{"compound": "AlInScY", "space_group": "P4mm, no. 99", "system": "neutral vacant scandium site, 32-atom supercell, referenced to the pure elements", "method": "r²SCAN", "formation energy [eV]": 1.2}
{"compound": "Zn2Rh4TiMg", "space_group": "P4/mmm, no. 123", "system": "neutral antisite rhodium on the magnesium sublattice, 32-atom supercell, referenced to the pure elements", "method": "HSE", "remark": "doubtful: it includes the strain energy of another functional's geometry", "formation energy [eV]": 2.1}
{"compound": "In6Pd6Ca", "space_group": "C2/m, no. 12", "system": "neutral vacant indium site (14-fold site), 26-atom supercell, referenced to the pure elements", "method": "PET-OMat-S (machine-learned potential)", "formation energy [eV]": 1.5}
{"compound": "In12ScSr3", "space_group": "P4/mmm, no. 123", "system": "neutral vacant indium site (site 5 of 5), 32-atom supercell, referenced to the pure elements", "method": "HSE", "remark": "doubtful: it includes the strain energy of another functional's geometry", "formation energy [eV]": 0.9}